Calculated properties

[vdW-DF2] (001)-oriented Sc₃GeTe₂ surface (space group Fddd), 18.0 Å film: calculated band gap Eg = 0.00 eV
[HISS+SOC] SnAu₂In₂ (space group P2₁/m): calculated band gap Eg = 0.00 eV
[hybrid DFT (HSE06)] (010)-oriented GaNi₂S₃ surface (space group Cc), 16.2 Å film: calculated band gap Eg = 0.00 eV
[MS-PBEl] (010)-oriented Al₆NiFe₅ surface (space group Cmmm), 12.1 Å film: calculated band gap Eg = 0.00 eV